Computed values

crystal & case & theory & remark & O 1s BE shift (initial state only) vs. mean O BE of the defect-free film [eV] & initial-state O 1s core-level binding energy shift relative to the same atom in the defect-free structure [eV] \\
\hline
amorphous form of InGaZnO$_{4}$ & O atom (bonded to 2 In and 1 Ga; 3.15 Å from the defect) at an O vacancy holding one H (charge +1; as H on metal; the missing O was bonded to 1 In and 3 Zn; nearest metals Zn at 1.8 Å, Zn at 2.0 Å, In at 2.2 Å, Zn at 2.6 Å and Ga at 3.3 Å) & r2SCAN meta-GGA & not checked against measurements; a learned potential made the glass; without the cell's charged background, about 0.2 eV higher per unit of positive charge; with the core hole its sign may differ & 0.12 & 0.09 \\